{"compound": "LaAg₅S₄", "space_group": "C2/m", "method": "PET-OMAD-S (machine-learned potential)", "remark": "without LO-TO splitting", "highest zone-center phonon frequency [cm-1]": 279}
{"compound": "ScLiIn2", "space_group": "P4/mmm", "method": "MACE-MPA-0 (machine-learned potential)", "remark": "doubtful: it relaxed to a cell whose proportions differ from the given one's by over 8%; without LO-TO splitting", "highest zone-center phonon frequency [cm-1]": 261}